DFT results

## Hf₂CS in R3m, #160
PET-OMAD-S (machine-learned potential) results
Hill shear modulus: 114.0 GPa
Hill-averaged Young's modulus: 279.2 GPa
elastic stiffness constant C11: 297.5 GPa
elastic stiffness constant C12: 87.04 GPa
elastic stiffness constant C13: 108.6 GPa
elastic stiffness constant C33: 323.7 GPa

## CaPdBi intermetallic in F4̄3m, #216
PET-OMat-S (machine-learned potential) results
Hill shear modulus: 20.09 GPa
Hill-averaged Young's modulus: 53.73 GPa
elastic stiffness constant C11: 88.41 GPa
elastic stiffness constant C12: 38.28 GPa
elastic stiffness constant C44: 17.32 GPa
Poisson's ratio (Voigt–Reuss–Hill average): 0.337

## Yb₄H₄Br₃Cl in I4mm, #107
hybrid DFT (HSE06) results
Hill shear modulus: 11.19 GPa
Hill-averaged Young's modulus: 26.27 GPa
alloy formation enthalpy from the P4/nmm parent compounds YbHCl and YbHBr: 3.348 meV per atom
Poisson's ratio (Voigt–Reuss–Hill average): 0.173
polycrystalline longitudinal elastic wave velocity vl: 2.103 km/s
polycrystalline transverse sound velocity: 1.322 km/s

## Sr₄CdCuP₂As₂ in Cm, #8
SevenNet-0 (machine-learned potential) results
Hill shear modulus: 18.55 GPa
Hill-averaged Young's modulus: 48.43 GPa
highest Γ-point phonon frequency of the simulation cell: 250.9 cm⁻¹
alloy formation enthalpy from the Cmc21 parent compounds Sr₂CuPAs and Sr₂CdPAs: -0.325 meV per atom
Poisson's ratio (Voigt–Reuss–Hill average): 0.305
polycrystalline longitudinal elastic wave velocity vl: 3.876 km/s

## Ba2TeH2 in I4/mmm
DFT (LDA) results
Hill shear modulus: 20.60 GPa
Hill-averaged Young's modulus: 52.68 GPa
elastic stiffness constant C11: 84.64 GPa
elastic stiffness constant C12: 21.59 GPa
elastic stiffness constant C13: 28.71 GPa
elastic stiffness constant C33: 44.20 GPa

## Ga8AlInAs2P8 in C2
MACE-MPA-0 (machine-learned potential) results
Hill shear modulus: 41.16 GPa
Hill-averaged Young's modulus: 105.2 GPa
highest Γ-point phonon frequency of the simulation cell: 422.3 cm⁻¹
alloy formation enthalpy from the Imm2 parent compounds Ga₄AlAsP₄ and Ga₄InAsP₄: 0.375 meV per atom
Poisson's ratio (Voigt–Reuss–Hill average): 0.278
HV (empirical estimate): 6.215 GPa

## titanium vanadium aluminum nitride Ti₂V₂AlN₃ in P6₃/mmc, #194
PET-OMAD-S (machine-learned potential) results
Hill shear modulus: 129.0 GPa
Hill-averaged Young's modulus: 320.9 GPa
elastic stiffness constant C11: 357.9 GPa
elastic stiffness constant C12: 118.3 GPa
elastic stiffness constant C13: 140.0 GPa
elastic stiffness constant C33: 364.9 GPa

## MgFeAlO4 in Imma
PET-OMat-S (machine-learned potential) results
remark: not the ground state
Hill shear modulus: 97.67 GPa
Hill-averaged Young's modulus: 247.2 GPa
Poisson's ratio (Voigt–Reuss–Hill average): 0.265
polycrystalline longitudinal elastic wave velocity vl: 8.778 km/s
polycrystalline transverse sound velocity: 4.960 km/s
θD from the mean sound velocity: 756.7 K
measured: MgFeAlO4 (spinel, Fd-3m): Debye temperature = 500 K

## Ta₄Mn₅NbNi₂ intermetallic in C2/m, #12
PET-OMat-S (machine-learned potential) results
Hill shear modulus: 77.70 GPa
Hill-averaged Young's modulus: 207.7 GPa
highest Γ-point phonon frequency of the simulation cell: 366.3 cm⁻¹
alloy formation enthalpy from the R3̄m parent compounds Ta₂Nb₃Ni and Ta₂Mn₃Ni: 24.69 meV per atom
Poisson's ratio (Voigt–Reuss–Hill average): 0.336
polycrystalline longitudinal elastic wave velocity vl: 5.082 km/s

## Zn₂Cd₂SSe₂Te in Amm2, #38
Stillinger-Weber (force field) results
Hill shear modulus: 31.84 GPa
Hill-averaged Young's modulus: 81.96 GPa
highest Γ-point phonon frequency of the simulation cell: 403.4 cm⁻¹
alloy formation enthalpy from the Amm2 parent compounds Cd₄SSe₂Te and Zn₄SSe₂Te: 17.39 meV per atom
Poisson's ratio (Voigt–Reuss–Hill average): 0.287
polycrystalline longitudinal elastic wave velocity vl: 4.441 km/s

## Sr₂SH₂ in P3̄m1, #164
WC results
Hill shear modulus: 29.65 GPa
Hill-averaged Young's modulus: 73.23 GPa
elastic stiffness constant C11: 81.71 GPa
elastic stiffness constant C12: 24.06 GPa
elastic stiffness constant C13: 29.70 GPa
elastic stiffness constant C33: 84.31 GPa

## Ga₂Al₃BSb₄As₂ in Cm, #8
MACE-MPA-0 (machine-learned potential) results
Hill shear modulus: 25.62 GPa
Hill-averaged Young's modulus: 66.85 GPa
highest Γ-point phonon frequency of the simulation cell: 406.1 cm⁻¹
alloy formation enthalpy from the Cm parent compounds Ga₂Al₃BAs₆ and Ga₂Al₃BSb₆: 24.04 meV per atom
Poisson's ratio (Voigt–Reuss–Hill average): 0.304
HV (empirical estimate): 3.869 GPa

## beryllium zinc mercury telluride BeZnHg₃Te₅ in P1, #1
SevenNet-l3i5 (machine-learned potential) results
Hill shear modulus: 15.16 GPa
Hill-averaged Young's modulus: 40.40 GPa
highest Γ-point phonon frequency of the simulation cell: 345.9 cm⁻¹
alloy formation enthalpy from the I4̄ parent compounds BeZn₄Te₅ and BeHg₄Te₅: 3.381 meV per atom
Poisson's ratio (Voigt–Reuss–Hill average): 0.333
polycrystalline longitudinal elastic wave velocity vl: 2.985 km/s

## Cd₃Zn₃Te₂S₂Se₂ in Cm, #8
PET-OMat-S (machine-learned potential) results
Hill shear modulus: 19.37 GPa
Hill-averaged Young's modulus: 51.04 GPa
highest Γ-point phonon frequency of the simulation cell: 282.3 cm⁻¹
alloy formation enthalpy from the Cm parent compounds Cd₃Zn₃S₄Se₂ and Cd₃Zn₃Te₄Se₂: 19.56 meV per atom
Poisson's ratio (Voigt–Reuss–Hill average): 0.318
polycrystalline longitudinal elastic wave velocity vl: 3.764 km/s

## Sn₄GeSiC₂ in Pm, #6
PET-OMat-S (machine-learned potential) results
Hill shear modulus: 16.36 GPa
Hill-averaged Young's modulus: 43.82 GPa
highest Γ-point phonon frequency of the simulation cell: 1036 cm⁻¹
Poisson's ratio (Voigt–Reuss–Hill average): 0.339
polycrystalline longitudinal elastic wave velocity vl: 3.556 km/s
polycrystalline transverse sound velocity: 1.753 km/s

## hafnium copper germanide Hf₂CuGe₂ in C2/m, #12
SevenNet-0 (machine-learned potential) results
Hill shear modulus: 29.57 GPa
Hill-averaged Young's modulus: 82.47 GPa
Poisson's ratio (Voigt–Reuss–Hill average): 0.394
polycrystalline longitudinal elastic wave velocity vl: 3.918 km/s
polycrystalline transverse sound velocity: 1.637 km/s
θD from the mean sound velocity: 214.3 K